Simulation summary

- ScAuTe2 (space group I-42d): SevenNet-l3i5 (machine-learned potential) formation energy -0.60 eV per atom
- Bi2S2Se (space group Immm): hybrid DFT (HSE06) calculated band gap 1.27 eV
- C3H4I2O2 (space group P21/c), at 1 GPa: HSE06+D3 lattice constant a 12.58 Å, lattice constant b 6.413 Å, lattice constant c 8.568 Å, density 3.201 g/cm³, mean distance to the nearest neighbour 1.290 Å, shortest distance from I to its first shell of neighbours 2.126 Å
- C2H8AtN (space group C2/m): PET-MAD-S 1.6+D3(BJ) (machine-learned potential) (remark: doubtful: it relaxed to a cell whose proportions differ from the given one's by over 8%) shear modulus (Hill average) 6.65 GPa, Young's modulus (Hill average) 16.15 GPa, Poisson's ratio (Hill average) 0.215
- Ta3Sb4 (space group I4/mmm): DFT-PBEsol density of states within about 0.2 eV of the Fermi level 0.440 states/eV per atom
- Zn3FeY4 (space group P4/mmm): DFT (r2SCAN) (remark: doubtful: the run may have ended in a false, metastable or unconverged electronic or spin state) lowest optical phonon at the zone centre (negative if imaginary) -117.1 cm⁻¹
- AgZrLaN (space group Cmcm): DFT (r2SCAN) volume 19.6 Å³ per atom
- thortveitite-type scandium pyrogermanate, at 6 GPa: hybrid DFT (HSE06) volume 12.0 Å³ per atom